orthorhombic SnGe3Si6 in Imm2, (100) biaxial strain, ε∥ = +3%, ε⊥ = 0 by DFT-r2SCAN → frequency of the lowest Γ-point optical mode (negative values denote imaginary frequencies) 61.98 cm^-1
orthorhombic In2NiLaSi in Imm2 by DFT-r2SCAN → average DOS within approximately ±0.2 eV of the Fermi level 0.268 states/eV per atom
tetragonal ZnCd4SeTe4 in I-4m2, (001) biaxial strain, ε = -2.25% by PBEsol+D3(BJ) → computed band gap Eg 0.63 eV
trigonal VNbN in P31m by DFT-r2SCAN → intrinsic resistivity at 300 K 40.0 μΩ-cm
cubic CaNaSb in F-43m by mBEEF → V/N 33.7 Å^3/atom
TiAs2O6F2 in P-3 by DFT (LDA) → computed band gap Eg 3.24 eV
Ti4Ga2CN in P-3m1 by DFT-PBEsol → VRH shear modulus G 116.1 GPa, Hill Young's modulus EH 280.0 GPa, elastic stiffness constant C11 309.7 GPa, elastic stiffness constant C12 68.39 GPa, elastic stiffness constant C13 96.11 GPa, elastic stiffness constant C33 285.4 GPa
tetragonal ZnCuLa2N in P4/mmm by DFT-r2SCAN → V/N 20.8 Å^3/atom
cubic cesium potassium antimonide, (001) biaxial strain, ε = -3% by BEEF-vdW → V/N 42.2 Å^3/atom
rhombohedral Mo3Ta2 in R-3m by WC → average DOS within approximately ±0.2 eV of the Fermi level 0.487 states/eV per atom
Ta2TiB6 in P6/mmm by DFT-PBEsol → computed band gap Eg 0.00 eV
hexagonal Al3In2AuSc3 in P-62m by LDA+SOC (remark: doubtful: it includes the strain energy of another functional's geometry) → formation energy per atom -0.58 eV/atom
trigonal PtPdSr2O6 in P312 by rMS-RPBEl → V/N 15.9 Å^3/atom
Co3RhO8 in R-3m by DFT-r2SCAN (remark: doubtful) → net spin moment 0.06 μB per atom
CuAl2-type NiZr2 by EAM (force field) (remark: without LO-TO splitting) → highest Γ-point phonon frequency 263 cm^-1
hexagonal SrKCO3F in P-6m2 by DFT-PBEsol → bulk modulus B 49 GPa